VN in F-43m, (110) surface, 13.8 Å film by DFT-LDA => density of states within about 0.2 eV of the Fermi energy 0.811 states/eV per atom
tantalum digermanide (TaGe2) in P6_222, No. 180, (0001)-oriented surface, d_slab = 6.7 Å by GGA-PBE => density of states within about 0.2 eV of the Fermi energy 0.938 states/eV per atom
bcc elemental iron in Im-3m, No. 229 by DFT-LDA => density of states within about 0.2 eV of the Fermi energy 1.028 states/eV per atom, mean Fermi velocity ⟨vF⟩ 4.065 10⁵ m/s, spin polarization ratio near the Fermi energy 38.32 %, largest local spin magnetic moment μ_spin 2.013 Bohr magnetons [expt.: ordered moment = 2.18 μB (for Fe, spin moment, 3d plus 4s, neutron diffraction)]
PbSi3CGe3 (010) in Cm, No. 8, d_slab = 11.5 Å by GGA-PBEsol => density of states within about 0.2 eV of the Fermi energy 0.299 states/eV per atom
WP2 in Cmc21, (010) surface, 22.4 Å film by GGA-PBEsol => density of states within about 0.2 eV of the Fermi energy 0.295 states/eV per atom
NiAs-type manganese monoantimonide (10-10), d_slab = 14.2 Å by GGA-PBEsol => density of states within about 0.2 eV of the Fermi energy 0.583 states/eV per atom, spin polarization ratio near the Fermi energy 7.03 %, largest local spin magnetic moment μ_spin 3.369 Bohr magnetons
copper monoselenide (CuSe) in F-43m, No. 216, (110)-oriented surface, d_slab = 9.6 Å by PBE+D3 => density of states within about 0.2 eV of the Fermi energy 0.769 states/eV per atom
Hf2Zr3C2N3 (010) in Immm, No. 71, d_slab = 9.1 Å by GGA-PBE => density of states within about 0.2 eV of the Fermi energy 0.169 states/eV per atom
CoAgAl4 in R-3m, (11-20) surface, 6.2 Å film by r²SCAN => density of states within about 0.2 eV of the Fermi energy 0.563 states/eV per atom
PtPdSi (110) in F-43m, No. 216, d_slab = 6.1 Å by GGA-PBEsol => density of states within about 0.2 eV of the Fermi energy 0.233 states/eV per atom
rock-salt lanthanum monoselenide in Fm-3m, No. 225 by r²SCAN => density of states within about 0.2 eV of the Fermi energy 0.602 states/eV per atom, mean Fermi velocity ⟨vF⟩ 6.887 10⁵ m/s
TiNb2CN2 in Imm2, No. 44 by optB88-vdW => density of states within about 0.2 eV of the Fermi energy 0.349 states/eV per atom
Co2PtSi6 (10-10) in P-3m1, No. 164, d_slab = 13.2 Å by GGA-PBEsol (remark: doubtful) => density of states within about 0.2 eV of the Fermi energy 0.391 states/eV per atom
VMoCo2Si2 (100) in Pmn2_1, No. 31, d_slab = 3.5 Å by GGA-PBEsol => density of states within about 0.2 eV of the Fermi energy 1.213 states/eV per atom
CrB-type strontium monosilicide (001), d_slab = 4.1 Å by GGA-PBE => density of states within about 0.2 eV of the Fermi energy 1.391 states/eV per atom
TaW, (100) slab, thickness ~11 Å, Nb replacing the outermost Ta atoms by r²SCAN => density of states within about 0.2 eV of the Fermi energy 1.065 states/eV per atom
Hf2Zr3N5 (010) in Immm, No. 71, d_slab = 9.1 Å by GGA-PBEsol => density of states within about 0.2 eV of the Fermi energy 0.399 states/eV per atom
Si2CGe (11-20) in R3m, No. 160, d_slab = 5.1 Å by r²SCAN => density of states within about 0.2 eV of the Fermi energy 0.301 states/eV per atom
C14 TaCo2 in P63/mmc, (10-10) surface, 12.2 Å film by r²SCAN => density of states within about 0.2 eV of the Fermi energy 1.250 states/eV per atom
In3P2As in I4/mmm, (100) surface, 5.9 Å film by GGA-PBEsol => density of states within about 0.2 eV of the Fermi energy 0.750 states/eV per atom
D023 zirconium trialuminide (100) in I4/mmm, No. 139, d_slab = 10.0 Å by GGA-PBE => density of states within about 0.2 eV of the Fermi energy 0.426 states/eV per atom
Cu3Sn (0001) in P6_3/mmc, No. 194, d_slab = 6.5 Å by LDA (VWN) => density of states within about 0.2 eV of the Fermi energy 0.411 states/eV per atom
NbZrN2 (11-20) in P-6m2, No. 187, d_slab = 9.1 Å by GGA-PBE => density of states within about 0.2 eV of the Fermi energy 0.552 states/eV per atom
MoReS2Se2 in Cm by PBE+D3(BJ) => density of states within about 0.2 eV of the Fermi energy 0.428 states/eV per atom